Computed values

r2SCAN molecular dynamics predicts that one impact of a neutral 50 eV Ar atom on Si(100)-2×1 fully covered by Cl-Si-Si-Cl dimers (incident along the normal, on a line that passes 0.51 Å from Cl 1.9 Å above the top and 0.27 Å from Si at the top, slab at 0 K, depths below the host's highest atom, negative above it) (remark: one trajectory, not a mean) has a kinetic energy of the projectile (at 0.8 fs) of 50.01 eV, a kinetic energy of the projectile (at 5 fs) of 49.93 eV, a kinetic energy of the projectile (at 9.2 fs) of 48.85 eV, a kinetic energy of the projectile (at 13.5 fs) of 41.97 eV, a kinetic energy of the projectile (at 18.7 fs) of 19.02 eV and a kinetic energy of the projectile (at 27.9 fs) of 9.47 eV. r2SCAN molecular dynamics predicts that one impact of a neutral 14.3 eV Xe atom on uncovered Pt(111) substrate (incident axis tilted 45° from the surface normal, two top-layer Pt atoms 1.71 and 0.47 Å off axis, slab T = 0 K, depth from the top host atom (+ below, − above)) (remark: one trajectory, not a mean) has a kinetic energy of the projectile (at 90.2 fs) of 9.18 eV, a kinetic energy of the projectile (at 108.3 fs) of 7.47 eV, a kinetic energy of the projectile (at 116.3 fs) of 6.36 eV, a kinetic energy of the projectile (at 129.1 fs) of 6.78 eV, a kinetic energy of the projectile (at 168.3 fs) of 7.80 eV and a kinetic energy of the projectile (at 206.7 fs) of 7.81 eV.